r2SCAN gives the Rh(111)/Ta(110)/Rh(111) heterostructure (fcc/bcc/fcc, 7 atomic planes of Ta) (bottom-to-top order, 11:9:11 commensurate interface supercell (surface cells per layer), max. strain 0.4%, layer-to-layer twist of close-packed rows 5°, then 5°, top and bottom electrodes aligned) (remark: an idealized interface) an interlayer distance between the lower Rh and Ta of 2.21 Å and a smallest nearest-neighbour Rh–Ta separation between the lower rhodium crystal and the tantalum of 2.58 Å. r2SCAN predicts that the Si-terminated fluorite CoSi2(111) / 4 atomic planes of bcc Mo(110) / Si-terminated fluorite CoSi2(111) junction (listed from the bottom up, matched at 8:15:8 surface cells, strained by up to 3%, each crystal's close-packed rows turned from the last one's by 5° then 5°, the two leads aligned) (remark: an idealized interface) has an interlayer spacing (between the Mo and the upper CoSi2) of 2.06 Å, a minimum Mo–Si separation between Mo and the overlying CoSi2 of 2.38 Å and a minimum Mo–Co separation between Mo and the overlying CoSi2 of 2.73 Å. r2SCAN predicts that the fcc Cu(111) / Sc-terminated CrB-type ScSi(010) junction (stacking from bottom to top, 16:6 coincidence cell, strain ≤ 0.9%, close-packed rows rotated by 5° from one crystal to the next) (remark: an idealized interface) has an interlayer distance, lower Cu to upper ScSi of 2.18 Å, a closest Cu–Si contact across the lower Cu/upper ScSi interface of 2.38 Å and a closest Cu–Sc contact across the lower Cu/upper ScSi interface of 2.50 Å. r2SCAN+rVV10 predicts that the L12 Al3Sc(111) / one sheet of graphene / L12 Al3Sc(111) junction (listed from the bottom up, matched at 3:16:3 surface cells, strained by up to 0.9%, each crystal's close-packed rows turned from the last one's by 30° then 30°, the two leads aligned, taking the sheet's zigzag rows) (remark: an idealized interface) has an interlayer spacing (between the graphene and the upper Al3Sc) of 3.67 Å, a shortest C-Al distance (between the graphene and the upper Al3Sc) of 3.65 Å and a shortest C-Sc distance (between the graphene and the upper Al3Sc) of 3.79 Å. r2SCAN gives the hcp Ru(0001) / L10 TiAl(101) junction (bottom-up, matched 4:2 in-plane cells, ≤ 2.7% lattice strain, aligned close-packed directions) (remark: an idealized interface) an interlayer distance, lower Ru to upper TiAl of 2.10 Å, a closest Ru–Al contact across the lower Ru/upper TiAl interface of 2.61 Å and a closest Ru–Ti contact across the lower Ru/upper TiAl interface of 2.62 Å. r2SCAN+rVV10 predicts that the bcc Mo(110) / one sheet of graphene / CsCl-type NiAl(110) junction (listed from the bottom up, matched at 19:26:12 surface cells, strained by up to 2.5%, each crystal's close-packed rows turned from the last one's by 5° then 8°, taking the sheet's zigzag rows) (remark: an idealized interface) has an interlayer spacing (between the graphene and the upper NiAl) of 3.49 Å, a shortest C-Al distance (between the graphene and the upper NiAl) of 3.05 Å and a shortest C-Ni distance (between the graphene and the upper NiAl) of 3.41 Å. r2SCAN predicts that the TaN(111) (B1, N-terminated)/Cu(111) (A1) heterojunction (stacking from bottom to top, 9:13 coincidence cell, strain ≤ 1.2%, close-packed rows rotated by 14° from one crystal to the next) (remark: an idealized interface) has an interlayer spacing (between the lower TaN and the upper Cu) of 1.87 Å, a shortest N-Cu nearest-neighbor distance across the Cu-on-TaN interface of 1.94 Å and a shortest Ta-Cu nearest-neighbor distance across the Cu-on-TaN interface of 2.94 Å. r2SCAN gives the hcp Ru(0001) / 2 atomic planes of bcc Ta(110) / hcp Ru(0001) junction (bottom-to-top order, 11:9:11 commensurate interface supercell (surface cells per layer), max. strain 0.1%, layer-to-layer twist of close-packed rows 5°, then 5°) (remark: an idealized interface) an interlayer distance between the lower Ru and Ta of 2.27 Å and a smallest nearest-neighbour Ru–Ta separation between the lower ruthenium crystal and the tantalum of 2.58 Å. r2SCAN gives the fcc Cu(111) / 6 atomic planes of Ta-terminated anti-CdI2-type Ta2N(0001) / fcc Cu(111) junction (bottom-to-top order, 13:9:13 commensurate interface supercell (surface cells per layer), max. strain 0.8%, layer-to-layer twist of close-packed rows 14°, then 14°, top and bottom electrodes aligned) (remark: an idealized interface) a Ta2N/upper Cu interfacial interlayer spacing of 2.22 Å, a d_min(N-Cu) between the Ta2N and the top Cu of 3.49 Å and a d_min(Ta-Cu) between the Ta2N and the top Cu of 2.48 Å. r2SCAN predicts that the Rh/TiN/Rh trilayer of fcc Rh(111) and rock-salt TiN(001), the TiN being 6 atomic planes thick (bottom/middle/top, surface cell ratio 16:11:16, ε_max = 1.6%, in-plane rotation of close-packed rows between adjacent crystals 4° (lower interface), 4° (upper interface), twin-related leads) (remark: an idealized interface) has a TiN/upper Rh interfacial interlayer spacing of 1.97 Å, a d_min(N-Rh) between the TiN and the top Rh of 2.01 Å and a d_min(Ti-Rh) between the TiN and the top Rh of 2.40 Å. r2SCAN predicts that the L12 Al3Sc(111) / 1 atomic plane of rock-salt TiN(001) / L12 Al3Sc(111) junction (lowest layer first, 2D unit cells matched 3:10:3, largest strain 2.3%, close-packed atomic rows parallel, two aligned leads) (remark: an idealized interface) has an interlayer distance between the lower Al3Sc and TiN of 2.58 Å, a nearest-neighbour Al–N spacing (minimum) between the underlying Al3Sc and the TiN of 2.01 Å, a nearest-neighbour Al–Ti spacing (minimum) between the underlying Al3Sc and the TiN of 2.71 Å, a nearest-neighbour Sc–N spacing (minimum) between the underlying Al3Sc and the TiN of 2.20 Å and a nearest-neighbour Sc–Ti spacing (minimum) between the underlying Al3Sc and the TiN of 3.12 Å. r2SCAN gives the fcc Cu(111) / Ir2Si-terminated MnP-type IrSi(101) junction (stacking from bottom to top, 10:2 coincidence cell, strain ≤ 2.2%, close-packed rows rotated by 7° from one crystal to the next) (remark: an idealized interface) an interlayer distance, lower Cu to upper IrSi of 2.30 Å, a closest Cu–Si contact across the lower Cu/upper IrSi interface of 2.44 Å and a closest Cu–Ir contact across the lower Cu/upper IrSi interface of 2.44 Å. r2SCAN predicts that Ru(0001)/TaN(111)(7 atomic planes, Ta-terminated, rock salt)/Ru(0001), with hcp Ru on both sides (bottom-to-top order, 4:3:4 commensurate interface supercell (surface cells per layer), max. strain 0.3%, layer-to-layer twist of close-packed rows 30°, then 30°) (remark: an idealized interface) has a TaN/upper Ru interfacial interlayer spacing of 2.21 Å, a d_min(N-Ru) between the TaN and the top Ru of 3.63 Å and a d_min(Ta-Ru) between the TaN and the top Ru of 2.45 Å. r2SCAN predicts that the hcp Ru(0001) / Zr-terminated P6/mmm Zr4Al3(10-10) junction (bottom-up, matched 14:3 in-plane cells, ≤ 2.3% lattice strain, aligned close-packed directions) (remark: an idealized interface; a lower structure may exist) has an interlayer distance, lower Ru to upper Zr4Al3 of 0.69 Å, a closest Ru–Al contact across the lower Ru/upper Zr4Al3 interface of 2.42 Å and a closest Ru–Zr contact across the lower Ru/upper Zr4Al3 interface of 2.66 Å. r2SCAN predicts that the bcc Ta(110) / C54 TiSi2(001) junction (stacking order from bottom to top, 10:4 coincidence of surface cells, maximum strain 0.9%, 4° twist between close-packed rows of successive crystals, axes chosen so that a < b < c) (remark: an idealized interface) has an interlayer distance, lower Ta to upper TiSi2 of 2.24 Å, a closest Ta–Si contact across the lower Ta/upper TiSi2 interface of 2.62 Å and a closest Ta–Ti contact across the lower Ta/upper TiSi2 interface of 2.76 Å. r2SCAN+rVV10 predicts that the fcc Ir(111) / one sheet of 2H-MoS2 / fcc Ir(111) junction (listed from the bottom up, matched at 4:3:4 surface cells, strained by up to 0.7%, each crystal's close-packed rows turned from the last one's by 30° then 30°, the two leads aligned, taking the sheet's zigzag rows) (remark: an idealized interface) has an interlayer spacing (between the lower Ir and the 2H-MoS2) of 2.28 Å, a shortest Ir-S distance (between the lower Ir and the 2H-MoS2) of 2.36 Å and a shortest Ir-Mo distance (between the lower Ir and the 2H-MoS2) of 3.87 Å. r2SCAN predicts that the bcc Mo(110) / 3 atomic planes of Ta-terminated rock-salt TaN(111) / CsCl-type NiAl(110) junction (listed from the bottom up, matched at 6:5:4 surface cells, strained by up to 3.6%, each crystal's close-packed rows turned from the last one's by 19° then 25°) (remark: an idealized interface) has a lower-interface interlayer spacing, Mo–TaN of 2.37 Å, a minimum Mo-N distance at the interface between the lower Mo and the TaN of 3.67 Å and a minimum Mo-Ta distance at the interface between the lower Mo and the TaN of 2.61 Å. r2SCAN gives the Ir/TaN/Ir trilayer of fcc Ir(111) and rock-salt TaN(001), the TaN being 4 atomic planes thick (bottom/middle/top, surface cell ratio 15:10:15, ε_max = 1.5%, in-plane rotation of close-packed rows between adjacent crystals 4° (lower interface), 4° (upper interface), twin-related leads) (remark: an idealized interface) a TaN/upper Ir interfacial interlayer spacing of 2.57 Å, a d_min(N-Ir) between the TaN and the top Ir of 2.93 Å and a d_min(Ta-Ir) between the TaN and the top Ir of 2.38 Å. r2SCAN gives the Si-terminated fluorite NiSi2(111) / 7 atomic planes of Ta-terminated rock-salt TaN(111) / Si-terminated fluorite NiSi2(111) junction (bottom-to-top order, 3:4:3 commensurate interface supercell (surface cells per layer), max. strain 3%, layer-to-layer twist of close-packed rows 30°, then 30°, top and bottom electrodes aligned) (remark: an idealized interface) an interlayer distance between the lower NiSi2 and TaN of 2.11 Å, a nearest-neighbour Si–N spacing (minimum) between the underlying NiSi2 and the TaN of 3.33 Å, a nearest-neighbour Si–Ta spacing (minimum) between the underlying NiSi2 and the TaN of 2.48 Å and a nearest-neighbour Ni–Ta spacing (minimum) between the underlying NiSi2 and the TaN of 2.94 Å. r2SCAN predicts that the L10 TiAl(101) / 7 atomic planes of Ta-terminated rock-salt TaN(111) / L10 TiAl(101) junction (listed from the bottom up, matched at 8:13:8 surface cells, strained by up to 1.2%, each crystal's close-packed rows turned from the last one's by 14° then 14°, the two leads aligned) (remark: an idealized interface; a lower electronic state may exist) has an interlayer distance between the lower TiAl and TaN of 2.38 Å, a nearest-neighbour Al–N spacing (minimum) between the underlying TiAl and the TaN of 3.63 Å, a nearest-neighbour Al–Ta spacing (minimum) between the underlying TiAl and the TaN of 2.62 Å, a nearest-neighbour Ti–N spacing (minimum) between the underlying TiAl and the TaN of 3.62 Å and a nearest-neighbour Ti–Ta spacing (minimum) between the underlying TiAl and the TaN of 2.65 Å. r2SCAN gives the W-terminated WC-type WC(0001) / fcc Ir(111) junction (stacking from bottom to top, 12:13 coincidence cell, strain ≤ 1.5%, close-packed rows rotated by 16° from one crystal to the next) (remark: an idealized interface) an interlayer spacing (between the lower WC and the upper Ir) of 2.11 Å, a shortest C-Ir nearest-neighbor distance across the Ir-on-WC interface of 3.48 Å and a shortest W-Ir nearest-neighbor distance across the Ir-on-WC interface of 2.64 Å. r2SCAN predicts that the fcc iridium (111) junction with a 7-atomic-plane hcp titanium (0001) liner (bottom/middle/top, surface cell ratio 16:13:16, ε_max = 1.8%, in-plane rotation of close-packed rows between adjacent crystals 14° (lower interface), 14° (upper interface), twin-related leads) (remark: an idealized interface) has an interlayer distance between the lower Ir and Ti of 2.17 Å and a smallest nearest-neighbour Ir–Ti separation between the lower iridium crystal and the titanium of 2.38 Å. r2SCAN gives the interface between bcc Mo(110) and CsCl-structured RhAl(110) (bottom-up, matched 4:2 in-plane cells, ≤ 2.9% lattice strain, aligned close-packed directions) (remark: an idealized interface) an interlayer distance, lower Mo to upper RhAl of 2.26 Å, a closest Mo–Al contact across the lower Mo/upper RhAl interface of 2.73 Å and a closest Mo–Rh contact across the lower Mo/upper RhAl interface of 2.73 Å. r2SCAN predicts that the C54 TiSi2(001) / 4 atomic planes of bcc W(110) / C54 TiSi2(001) junction (listed from the bottom up, matched at 4:11:4 surface cells, strained by up to 2.2%, each crystal's close-packed rows turned from the last one's by 13° then 13°, with a the shortest axis and c the longest) (remark: an idealized interface) has an interlayer spacing (between the W and the upper TiSi2) of 2.25 Å, a minimum W–Si separation between W and the overlying TiSi2 of 2.46 Å and a minimum W–Ti separation between W and the overlying TiSi2 of 2.57 Å. r2SCAN predicts that the Ta-terminated rock-salt TaN(111) / MnP-type NiSi(010) junction (stacking from bottom to top, 10:3 coincidence cell, strain ≤ 1.7%, close-packed rows rotated by 7° from one crystal to the next) (remark: an idealized interface; a lower structure may exist) has an interlayer spacing (between the lower TaN and the upper NiSi) of 2.10 Å, a d_min(N–Si) between the lower TaN and the upper NiSi of 3.44 Å, a d_min(N–Ni) between the lower TaN and the upper NiSi of 3.32 Å, a d_min(Ta–Si) between the lower TaN and the upper NiSi of 2.56 Å and a d_min(Ta–Ni) between the lower TaN and the upper NiSi of 2.52 Å. r2SCAN predicts that the bcc-Mo(110)/C40-NbSi2(0001) heterointerface (stacking from bottom to top, 11:4 coincidence cell, strain ≤ 2.4%, close-packed rows rotated by 11° from one crystal to the next) (remark: an idealized interface) has an interlayer distance, lower Mo to upper NbSi2 of 2.29 Å, a closest Mo–Si contact across the lower Mo/upper NbSi2 interface of 2.46 Å and a closest Mo–Nb contact across the lower Mo/upper NbSi2 interface of 2.64 Å. r2SCAN predicts that the CsCl-type RhAl(110) / 7 atomic planes of Ti-terminated rock-salt TiN(111) / CsCl-type RhAl(110) junction (listed from the bottom up, matched at 6:10:6 surface cells, strained by up to 1.7%, each crystal's close-packed rows turned from the last one's by 19° then 19°) (remark: an idealized interface) has an interlayer distance between the lower RhAl and TiN of 2.37 Å, a nearest-neighbour Al–N spacing (minimum) between the underlying RhAl and the TiN of 3.56 Å, a nearest-neighbour Al–Ti spacing (minimum) between the underlying RhAl and the TiN of 2.65 Å, a nearest-neighbour Rh–N spacing (minimum) between the underlying RhAl and the TiN of 3.54 Å and a nearest-neighbour Rh–Ti spacing (minimum) between the underlying RhAl and the TiN of 2.46 Å. r2SCAN predicts that the contact between the (111) face of face-centered cubic iridium and the (0001) face of NbSi2 in the C40 structure (bottom-up, matched 3:1 in-plane cells, ≤ 0.9% lattice strain, aligned close-packed directions) (remark: an idealized interface) has an interlayer distance, lower Ir to upper NbSi2 of 2.12 Å, a closest Ir–Si contact across the lower Ir/upper NbSi2 interface of 2.36 Å and a closest Ir–Nb contact across the lower Ir/upper NbSi2 interface of 2.68 Å. r2SCAN gives the bcc W(110) / C2/m CuAl(010) junction (listed from the bottom up, matched at 19:2 surface cells, strained by up to 0.4%, each crystal's close-packed rows turned from the last one's by 2°) (remark: an idealized interface) an interlayer distance, lower W to upper CuAl of 2.25 Å, a closest W–Al contact across the lower W/upper CuAl interface of 2.62 Å and a closest W–Cu contact across the lower W/upper CuAl interface of 2.60 Å. r2SCAN gives the Cu/TiC/Cu trilayer of fcc Cu(111) and rock-salt TiC(001), the TiC being 4 atomic planes thick (bottom-to-top order, 5:3:5 commensurate interface supercell (surface cells per layer), max. strain 1.8%, layer-to-layer twist of close-packed rows 14°, then 14°, top and bottom electrodes aligned) (remark: an idealized interface) a TiC/upper Cu interfacial interlayer spacing of 1.96 Å, a d_min(C-Cu) between the TiC and the top Cu of 1.93 Å and a d_min(Ti-Cu) between the TiC and the top Cu of 2.74 Å. r2SCAN predicts that the bcc W(110)/Ta-terminated rocksalt TaN(111)/bcc W(110) heterostructure with a TaN thickness of 3 atomic planes (bottom-to-top order, 6:5:6 commensurate interface supercell (surface cells per layer), max. strain 1.3%, layer-to-layer twist of close-packed rows 19°, then 19°) (remark: an idealized interface) has a TaN/upper W interfacial interlayer spacing of 2.41 Å, a d_min(N-W) between the TaN and the top W of 3.68 Å and a d_min(Ta-W) between the TaN and the top W of 2.64 Å. r2SCAN predicts that the hcp Re(0001) / fcc Ir(111) junction (listed from the bottom up, strained by up to 0.7%, close-packed rows parallel) (remark: an idealized interface) has a vertical distance between the facing atomic planes of Re below and Ir above of 2.15 Å and a closest Re–Ir contact between the rhenium below and the iridium above of 2.67 Å.